First-principles data

adsorbate-free β-Si₃N₄(101̄0), Cl atom (bonded to Si of the surface) of reacted HCl (split into Cl (on Si) and H (on N)), at a coverage of 0.76/nm² / PBEsol ΔSCF on r2SCAN+rVV10 geometries (remark: not checked against measurements; other products may be lower) / Cl 2p3/2 binding energy shift relative to Cl bonded to H in gas-phase HCl: -1.96 eV
bare monoclinic HfO2(-111), Si atom (in SiH3; bonded to 3 H, and to O of the surface) of reacted SiH3Cl (split into SiH3 (on O) and Cl (on Hf)), coverage 0.76 per nm² / r2SCAN ΔSCF on r2SCAN+rVV10 geometries (remark: not checked against measurements; other products may be lower) / ΔBE(Si 2p3/2) vs. Si bonded to 3 H and Cl in SiH₃Cl(g): -1.47 eV / initial-state Si 2p3/2 core-level binding-energy shift (reference: Si bonded to 3 H and Cl in gaseous SiH₃Cl): -0.20 eV / ΔE_FS(Si 2p3/2) vs. Si(3 H, Cl) in SiH₃Cl(g): -1.27 eV
amorphous In-Ga-Zn oxide (In:Ga:Zn = 3:2:1), Zn atom (bonded to 4 O; 3.03 Å from the defect) at interstitial H (charge -1; as H on metal; nearest metals In at 1.8 Å, In at 1.9 Å, Zn at 3.0 Å, In at 3.2 Å and Ga at 3.2 Å) / r2SCAN (remark: such values missed their lab check; a learned potential made the glass; usually not the lowest form at this charge; includes a lasting rearrangement of the glass) / ⁶⁷Zn C_Q: 6.3 MHz / EFG asymmetry parameter η: 0.38
MoSi₂ (I4/mmm, No. 139), Mo randomly substituted for Si, defect concentration 12.2 per 100 sites overall, 18% on the Si sublattice, FM starting configuration, frozen lattice, orientationally averaged, 1/ρ = 1/ρ_↑ + 1/ρ_↓ / LDA + Kubo-Greenwood on PBEsol geometries (remark: the true value may be far higher, owing to localization; the host has few or slow carriers, so it may be off severalfold; run without spin, though such a defect may be magnetic; a cell changed shape, which a film might not allow; relaxed without spin) / ρ_0: 313 micro-ohm cm / residual electrical resistivity normalized by defect concentration: 26 μΩ cm per % of sites
SiMe3Cl adsorbed on AlN(0001), with three F for every four top Al atoms, molecular adsorbate, areal density 1.00 nm⁻² / r2SCAN+rVV10 (remark: the slab has an unscreened polarization field; at best metastable, as a reacted form is lower in r2SCAN+rVV10; a bond of the surface opens) / sum of the net atomic Bader charges over the adsorbate: 0.05 e / adsorption-induced vacuum level shift: -0.46 eV
amorphous indium gallium oxide with an atomic In:Ga ratio of 1:2, Ga atom (bonded to 4 O at 1.84 to 1.87 Å), pristine, quenched model 5 / r2SCAN (remark: such values missed their lab check; a learned potential made the glass) / ⁷¹Ga QCC (C_Q): -18.3 MHz / EFG asymmetry parameter η: 0.46
N_O + H near the interface of amorphous SiO₂ on amorphous InGaZnO₄, distance from interface 1 into the amorphous InGaZnO₄: 1.3 Å / HSE06 (remark: one site in one model; the passivant doesn't stay bonded at the defect) / total spin magnetisation in charge state +4: 2 Bohr magnetons / maximum Hirshfeld spin moment on a single atom (N), charge state +4: 1.10 Bohr magnetons
amorphous indium zinc oxide with an atomic In:Zn ratio of 1:2, O atom (bonded to 3 In; 3.82 Å from the defect) at an O vacancy with one H 4.2 Å away (charge -1; as H on metal; the missing O was bonded to 2 In and 2 Zn; the metals nearest to the vacant site are In at 1.6 Å, Zn at 2.0 Å, Zn at 2.5 Å, In at 3.1 Å and Zn at 3.3 Å) / HSE06 on r2SCAN geometries (remark: such values missed their lab check; a learned potential made the glass; it may ionize in a larger cell; metals trap two of the electrons, and in HSE06 such forms are almost never as stable as charge +1; the sign means little, as η is near 1) / ¹⁷O QCC (C_Q): 3.71 MHz
a-SiO₂ of ordinary density, built by bond switching, containing one interstitial Rh atom, q = -1, average of the lowest-energy sites of the cells / r2SCAN (remark: this method missed its lab check; the glass is a bond-switching model) / nearest-neighbor distance of Rh: 1.98 Å
zinc-blende SiGe (F-43m), P on Ge's site next to a vacancy of Si, an ordered alloy, net spin 2 μB at charge -1 and 1 μB at charge -2 / HISS (remark: the spin is unsure; such values missed their lab check) / PL band width W(0 K) for hole capture by the -2 state: 0.13 eV
TiC (Fm3̄m, No. 225), Sb diffusion via vacancies, Ti-site substitutional–vacancy pair, vacancy also on the Ti site / PBEsol on r2SCAN geometries (remark: not checked against measurements) / impurity–vacancy binding energy (positive if attractive): 1.66 eV
RhCl(CO)₂* → Rh(CO)₂* + Cl* on Rh-precovered Al/Rh-terminated RhAl(110) (15.8 Rh/nm²), 1.01 nm² surface supercell / harmonic transition-state theory on optB88-vdW//rev-vdW-DF2 (remark: the same calculation in rev-vdW-DF2 missed its lab check on clean surfaces' barriers; may be too fast, as any rise to the separated fragments isn't counted) / log₁₀ of the surface reaction probability per collision from the gas phase at 300 °C: 0.0
the first transition state in the aqueous cleavage of the Si-N bond of Si(NH2)2-NH in the ring Si(NH2)2NH(SiH2NH)3 (a cluster model of silicon nitride) by water (helped by H3PO4), 3 further explicit waters, etchant at 1 mol/L, associative path; at this point: Si-O forms / ωB97M-V/SMD//B3LYP-D4 / Wiberg bond order between the central Si and the leaving N: 0.83 / IAO charge on the central Si atom: 1.75 e / IAO charge on the leaving N: -1.17 e / Wiberg bond order of the Si–O bond being formed: 0.04
gallium replacing one silicon atom in the outermost layer of the (210) surface of TiSi terminated by silicon and titanium, setting with a > c > b / RPBE on rescaled rev-vdW-DF2 geometries (remark: the same calculation in rev-vdW-DF2 missed its lab check on pure metals) / substitutional incorporation energy (Ga source: gaseous GaH₃ minus 3/2 H₂, Si sink: crystalline Si): -0.60 eV / seg. energy (ref. like site at depth 5.0 Å, negative favors this site): -0.10 eV
zinc-blende GaAs, nearest-neighbor As_Ga–Zn_Ga pair, charge +1, atom: Zn with 4 As at 2.42 to 2.48 Å, part of the defect / r2SCAN / Zn Bader charge q (ground state): 0.55 e
cubic InP (F4̄3m, No. 216), nearest-neighbor Mg_In–Si_In pair, charge 0, Cs symmetry, local vibrational mode: the 11th highest of 12 found about its light atoms, in a phonon gap / r2SCAN (remark: its lab check passed, but had no case like this; further local modes may be missing) / harmonic wavenumber ν̃: 203 cm-1 / harmonic frequency with the defect's ²⁸Si replaced by ³⁰Si: 202 cm-1 / harmonic wavenumber ν̃ of the ²⁶Mg-labelled defect (²⁶Mg replacing ²⁴Mg): 201 cm-1